Calculated properties

Calculations on intermetallic Y2CrFe (No. 160) with DFT-r2SCAN yield a density of states within about 0.4 eV of the Fermi level of 1.045 states/eV per atom.
Calculations on LuPd3Au (Cm) with DFT-PBEsol yield a density of states within about 0.4 eV of the Fermi level of 0.533 states/eV per atom, a highest zone-centre vibration of the computed cell of 167.9 cm⁻¹ and an energy of mixing from LuPd4 and LuAu4 in the I4/m structure of -9.080 meV/atom.
Calculations on lanthanum iron gallium germanide (La3FeGa3Ge2) (No. 157) with r²SCAN+rVV10 yield a density of states within about 0.4 eV of the Fermi level of 0.455 states/eV per atom.
With DFT-HSE06, we obtain for a neutral Ti vacancy (14-fold site) in Ti5Ge2Si (No. 69) (32-site supercell) a density of states within about 0.4 eV of the Fermi level of 0.710 states/eV per atom.
With DFT-HSE06, we obtain for a neutral Zr vacancy (site 3 of 4) in ScZr9In2 (P4/mmm) (24-atom cell) a density of states within about 0.4 eV of the Fermi level of 0.827 states/eV per atom.
Calculations on Ni substituting for Si (4-fold site) in platinum silicide (Pt2Si3) (No. 194) (site fraction 1/18) with DFT-HSE06 yield a density of states within about 0.4 eV of the Fermi level of 0.243 states/eV per atom.
Calculations on a neutral N vacancy (next to 3 Nb and 3 Zr) in hafnium zirconium niobium nitride (HfZrNbN3) (No. 187) (48-site supercell) with DFT-r2SCAN yield a density of states within about 0.4 eV of the Fermi level of 0.286 states/eV per atom.
Calculations on Ru substituting for V in Hf3Ti2VN6 (P3m1) (1 in 4) with DFT-r2SCAN yield a density of states within about 0.4 eV of the Fermi level of 0.386 states/eV per atom, a spin polarisation near the Fermi level of 17.76 %, a net spin moment of the cell of 6.448 μB and a largest spin moment on one atom of 1.716 μB.
Calculations on Cr substituting for Ti in rock salt titanium carbide (No. 225) (x_Cr = 12.5%) with HISS yield a density of states within about 0.4 eV of the Fermi level of 0.186 states/eV per atom, a spin polarisation near the Fermi level of 50.51 %, a net spin moment of the cell of 2.503 μB and a largest spin moment on one atom of 2.476 μB.
With r²SCAN+D3(BJ), we obtain for a neutral Y vacancy (8-fold site) in intermetallic CaMg5Y4 (No. 123) (40-site supercell) a density of states within about 0.4 eV of the Fermi level of 0.939 states/eV per atom.
With r²SCAN+rVV10, we obtain for Pb substituting for Ti (site 2 of 4) in Ti4CrCN4 (R3m) (1 in 16) a density of states within about 0.4 eV of the Fermi level of 0.347 states/eV per atom, a spin polarisation near the Fermi level of -4.57 %, a net spin moment of the cell of 9.998 μB and a largest spin moment on one atom of 2.438 μB.
With DFT-HSE06, we obtain for W substituting for Sc in scandium monosulfide (No. 194) (site fraction 1/18) a density of states within about 0.4 eV of the Fermi level of 0.400 states/eV per atom.